Calculated properties

- a parallel bilayer of H-MoTe2 in AbA BcB stacking, at -4% biaxial strain, sites lettered from the bottom, anions in capitals: HSE06-D3(BJ) on r²SCAN+rVV10 geometries (remark: not checked against measurements) ΔV (top vacuum − bottom vacuum) -32.1 mV
- gas-phase dissociation SbH2(NMe2) → SbH2 + NMe2: B2GP-PLYP-D3(BJ)//ωB97X-D3(BJ) (remark: not checked against measurements) D_0 2.06 eV
- Ge (Fd-3m), Ge interstitial at the 90° Shockley partial dislocation, Burgers vector 1/6⟨112⟩, line along ⟨110⟩, glide plane (111), core structure: glide set, with the double-period reconstruction, one defect per 16.1 Å of line: r²SCAN (remark: this method missed its lab check in Si) defect–dislocation interaction energy at defect charge q = 0, with attraction counted as positive 2.18 eV
- aqueous cleavage of the Si-B bond of Si(OH)3-BH3⁻ (a cluster model of boron-doped silicon) by OH⁻, 3 extra explicit H2O, [etchant] = 1 M, dissociative mechanism: DLPNO-CCSD(T)/CBS//B3LYP-D4 plus ωB97M-V/SMD solvation (remark: this method missed its lab check; the change with temperature is unreliable; continuum solvation is poor at so high a charge) log10 of the Eyring rate constant per bond (s⁻¹) at 80 °C and 1 M etchant -9.6
- gas-phase reaction Hf(OiPr)4 → Hf(OH)(OiPr)3 + propene: ωB97M-V//PBE0-D3(BJ) (remark: not checked against measurements) enthalpy of activation at 298 K (one step) 267.3 kJ mol⁻¹, activation Gibbs energy ΔG‡ at 298 K and 1 bar for a single step 265 kJ mol⁻¹, activation Gibbs energy ΔG‡ at 500 K and 1 bar for a single step 263 kJ mol⁻¹, activation Gibbs energy ΔG‡ at 700 K and 1 bar for a single step 261 kJ mol⁻¹
- an antiparallel bilayer of MoSe2 on WSe2 in AbA BaB stacking, sites lettered from the bottom, anions in capitals, strained to a common lattice, doped by two symmetric gates, carriers at 300 K, atoms held fixed: rev-vdW-DF2 (remark: not checked against measurements) proportion of carriers residing in layer 1 from the bottom for a total sheet electron density of 0.3×10¹³ cm⁻² 0.28, proportion of carriers residing in layer 2 from the bottom for a total sheet electron density of 0.3×10¹³ cm⁻² 0.72, proportion of carriers residing in layer 1 from the bottom for a total sheet electron density of 1×10¹³ cm⁻² 0.29, proportion of carriers residing in layer 2 from the bottom for a total sheet electron density of 1×10¹³ cm⁻² 0.71, proportion of carriers residing in layer 1 from the bottom for a total sheet electron density of 3×10¹³ cm⁻² 0.32, proportion of carriers residing in layer 2 from the bottom for a total sheet electron density of 3×10¹³ cm⁻² 0.68
- Si0.5Ge0.5(100)-(2×1), with one H on each dimer atom, etch step (*Ge)2(*SiH)Ge(OH) + H2O(g) + H2O(g) → (*Ge)2Ge(OH)2 + *SiH2 + H2O(g) (H2O breaking the Ge-Si dimer bond, with a second H2O as the proton's relay), 1.22 nm² cell: ωB97M-V//r²SCAN+rVV10 (remark: not checked against measurements; one random arrangement of the alloy) E_ads of both molecules together before reaction (negative if bound) -0.86 eV, E_rxn, isolated reactants to isolated products -0.50 eV, reaction energy to the adsorbed products, referenced to the separated reactants, excluding desorption -0.73 eV, energy change on desorption of the gaseous product 0.23 eV
- SiClF3* → SiF3* + Cl* step on the Si-terminated IrSi(011) slab (axes b < a < c): harmonic transition-state theory on rev-vdW-DF2 (remark: this method missed its lab check on barriers) log10(k_1/s⁻¹), forward step, T = 200 °C 6.0, log10(k_1/s⁻¹), forward step, T = 300 °C 7.0, log10(k_1/s⁻¹), forward step, T = 400 °C 7.8, log10 of the reverse rate coefficient in s⁻¹ per surface site at 300 °C, for unit coverages of the reacting species -5.7, reactive sticking coefficient at 300 °C (log10) -6.3
- monolayer BN on a polar monolayer of α-In2Se3-type In2Te3, √3×√3 on 1×1 cells, rotated by 30°, the polar layer strained to fit, the polar layer's dipole away from BN, which lies on its sixfold side: HSE06 on r²SCAN+rVV10 geometries (remark: not checked against measurements) VBM energy difference ΔE_VBM (BN minus polar layer) -0.843 eV, BN VB edge position relative to E_vac below the polar layer -5.790 eV, CBO (BN CBM minus polar-layer CBM) 3.974 eV, E_CBM(BN) − E_vac(below the polar layer) 0.331 eV
- gas-phase DI channel e⁻ + GaH3(PH3) → 2e⁻ + GaH2(PH3)⁺ + H: ωB97M-V//ωB97X-D3(BJ) (remark: not checked against measurements) thermochemical threshold E_th(0 K) 9.32 eV
- (110) face of bare tantalum, ordered monolayer of the carboxylic acid C19H38O2 (R-COOH → RCOO* + ½ H2, R = octadecyl), Γ = 5.21 molecules nm⁻², 2/cell: rev-vdW-DF2 (remark: not checked against measurements; a carboxylate has bent over, and binds through its carbon too) grafting energy per molecule from the vapour onto the ungrafted surface (favourable when negative) -4.33 eV, grafting energy per unit area from the vapour onto the ungrafted surface (negative = favourable) -22.6 eV/nm²
- Si2H6 on unpassivated CoSi2(111), Si-Co-Si trilayer-terminated, non-dissociative adsorption, θ = 0.91 nm⁻²: r²SCAN+rVV10 (remark: at best metastable, as a reacted form is lower in r2SCAN+rVV10) min. nonbonded d(Si···Si), adsorbate-surface 3.84 Å, largest change in Si-Si bond length on adsorption 0.007 Å, largest change in d(Si–H) from the free to the adsorbed molecule 0.002 Å
- bare copper(111), (cyclopentadienyl)tris(dimethylamido)hafnium adsorbed on a full inhibitor layer of 1,3-dimethylimidazol-2-ylidene (bound by IMe → C5H7N2* + ½ H2; 3.4 per nm²), less one molecule per cell,, slab cell with a surface area of 1.48 nm²: r²SCAN+rVV10 (remark: not checked against measurements) ΔE_ads for the molecularly adsorbed state (negative = stable) -0.99 eV
- RuAl intermetallic (Pm-3m), relaxed (110)[001] shear, constant hydrostatic P = 4 GPa, stress and strain measured from the pressurized state: r²SCAN (remark: run without spin, though a magnetic state lies lower at the highest stress; past the first instability in r2SCAN) shortest Ru–Al bond length at peak stress among bonds present in the unstrained crystal 2.42 Å, largest separation of initially neighbouring ruthenium and aluminum atoms at the highest stress reached 2.98 Å, minimum Ru–Ru distance at maximum stress among atoms that are neighbors in the unstrained crystal 2.94 Å, maximum Ru-Ru distance at maximum stress among pairs that are neighbors at zero strain 3.07 Å, minimum Al–Al distance at maximum stress among atoms that are neighbors in the unstrained crystal 2.94 Å, maximum Al-Al distance at maximum stress among pairs that are neighbors at zero strain 3.07 Å
- appearance of Ba⁺ from gas-phase BaCl under electron impact (co-products: Cl + 2 e⁻): ωB97M-V//ωB97X-D3(BJ) (remark: not checked against measurements) thermochemical threshold E_th(0 K) 9.80 eV
- 4H-SiC (P63mc) with Te on 1.56% of the Si sites (7.6×10²⁰ cm⁻³), periodic array of neutral dopants, site beside 4 C (hexagonal), at the undoped r2SCAN lattice, site symmetry 3m, no spin-orbit coupling: TASK on r²SCAN geometries (remark: not checked against measurements; another form is close in energy, and other methods may prefer it) conduction-band velocity normalised to the undoped value, after correction for supercell folding, at the energy to which one electron per dopant would fill the band 0.93, conduction-band unfolding weight at the nominal Fermi energy for one electron per impurity 76 %, Te-derived fraction of the conduction band (CB) at the nominal Fermi level for one electron per impurity 6.5 %, contribution of the replaced host atom to the conduction band before doping, at the Fermi level for one electron per dopant 1.1 %